Calculated properties

Crystal & Symmetry & Case & Theory & Result & experimental value \\
\hline
cubic boron nitride & - & +1% biaxial strain in the (001) plane & DFT-PBE & density 3.405 g/cm³; mean distance to the nearest neighbour 1.578 Å; shortest distance from B to its first shell of neighbours 1.578 Å; longest distance from B to its first shell of neighbours 1.578 Å; strain normal to the (001) plane -0.438 % & unstrained BN (cubic (β), F-43m): density = 3480 kg/m³ \\
Ge2SbAsTe5 & P3m1 & -1.6% uniaxial strain along [1-100] & rev-vdW-DF2 & energy relative to the unstrained cell 1.436 meV/atom; uniaxial stress, positive in tension -1.179 GPa & - \\
intermetallic MoPb2 & P6222 & - & DFT-r2SCAN & formation energy 0.70 eV/atom & - \\
cubic Cs3Sb & Fm-3m & -2% uniaxial strain along [110] & PET-OMat-S (machine-learned potential) & energy relative to the unstrained cell -0.047 meV/atom; uniaxial stress, positive in tension -0.066 GPa & - \\
titanium rhenium sulfide TiReS4 & - & free-standing 2D crystal & PBE+SOC & density of states within about 0.2 eV of the Fermi level 0.307 states/eV per atom & - \\
cobalt rhodium arsenide CoRhAs & P-62m & at 2 GPa & DFT-r2SCAN & magnetic moment 0.44 μB/atom & - \\
Mo2CoNi & Pmmm & on the lattice of Fe2CoNi & PW91 & density of states within about 0.2 eV of the Fermi level 0.612 states/eV per atom & - \\
tungsten niobium sulfide WNbS4 & P-6m2 & -0.5% biaxial strain in the (0001) plane & GFN1-xTB (tight binding) & volume 16.6 Å³/atom & - \\